At the HISS level, interstitial H near the interface of amorphous SiO2 on β-Ga2O3(010) (0.0 Å into the β-Ga2O3 from interface 2, bonded to 1 O at charge +1, bonded to 1 Ga at charge -1) (remark: one site in one model; shallow levels aren't counted) shows a stable charge with the Fermi level at the VBM of β-Ga2O3 of 1 e and a stable charge with the Fermi level at the CBM of β-Ga2O3 of -1 e.
According to r2SCAN+rVV10, GaMe3 adsorbed on Si(111), with one OH on each top Si atom (intact molecule, surface coverage 0.87 nm^-2) (remark: an idealized termination) has a deformation energy of the surface of 0.26 eV, a deformation energy of the adsorbate of 0.15 eV, an interaction energy of the deformed adsorbate and surface of -1.18 eV and a nonlocal dispersion term of the adsorption energy of -0.32 eV.
According to HSE06 on r2SCAN+rVV10 geometries, Lu-doped polar orthorhombic HfO2 (Pca2₁) with Lu on 6.25% of cation sites and charge-compensating vacancies on 1.56% of O sites ((001)-oriented film at 0% epitaxial strain, biaxial, one Hf30Lu2O63 special quasirandom structure, uniform switching through the t-phase) (remark: not checked against measurements) has a switching barrier of 66.3 meV per formula unit.
According to r²SCAN, an O atom (bonded to 3 In at 2.03 to 2.13 Å) in amorphous In-Ga oxide (In:Ga = 2:1) (defect-free, quenched sample 8) (remark: such values missed their lab check; a learned potential made the glass) has a quadrupole coupling C_Q of ¹⁷O of 4.83 MHz and a field-gradient asymmetry η of 0.35.
At the harmonic transition-state theory on optB88-vdW//rev-vdW-DF2 level, the reaction Ni(CH3CH(CH2)CH3)(tmeda)Cl* + H* → Ni(tmeda)Cl* + CH3CH(CH3)CH3* on Al-terminated NiAl(100) (tmeda: tetramethylethylenediamine) (remark: the same calculation in rev-vdW-DF2 missed its lab check on barriers; a lower path, on which other bonds change too, may exist; the barrier may be far too high, as the path may not begin at the reactant's lowest pose; only an estimate, as no saddle converged) shows a log10 of the forward rate constant in s⁻¹ (200 °C, per site at unit coverages) of -4.3, a log10 of the forward rate constant in s⁻¹ (300 °C, per site at unit coverages) of -1.2, a log10 of the forward rate constant in s⁻¹ (400 °C, per site at unit coverages) of 1.0 and a log10 of the backward rate constant in s⁻¹ (300 °C, per site at unit coverages) of -23.6.
According to r2SCAN+rVV10, a Ga atom (in C2H6Ga; bonded to 2 C, and to 2 O of the surface) of the adsorbed product of the step O-H* + GaMe3 → O-GaMe2* + CH4 on hydroxylated rutile SnO2(110), with 4.7 terminal OH and 4.7 bridging OH per nm² (coverage 0.78 per nm²) (remark: the product may have lower forms) has a bond length Ga-C of 1.96 Å, a shortest bond length Ga-O (to the surface) of 1.95 Å, a longest bond length Ga-O (to the surface) of 2.03 Å and a height above the adsorbate-free surface's top heavy atom of 1.0 Å.
At the HSE level, a Sc–vacancy defect pair (ScAl–VAl) in wurtzite aluminium nitride (minimum-energy configuration at every charge state) (remark: not checked against measurements) shows a relaxation volume (charge -1, Fermi level at the valence band top) of 10.1 Å³, a relaxation volume (charge -1, Fermi level at the conduction band bottom) of 3.2 Å³, a slope of the formation energy with tensile biaxial strain in the (001) plane (charge -1, Fermi level at the valence band top) of -431 meV/%, a slope of the formation energy with tensile strain under uniaxial stress along [100] (charge -1, Fermi level at the valence band top, minimum over orientations) of -154 meV/% and a slope of the formation energy with tensile strain under uniaxial stress along [100] (charge -1, Fermi level at the valence band top, maximum over orientations) of -151 meV/%.
At the HSE06 ΔSCF on r2SCAN+rVV10 geometries level, a C atom (in a molecule with no bond to the surface; bonded to 3 H and C; one of 3 alike) of intact adsorbed tBuNHNH2 on α-cristobalite SiO2(101) with 4.9 single silanols per nm² (coverage 0.61 per nm²) (remark: not checked against measurements) shows a core-level C 1s binding-energy shift (relative to C bonded to 3 H and C in gaseous tBuNHNH2, a mean over 3 such atoms) of 0.63 eV.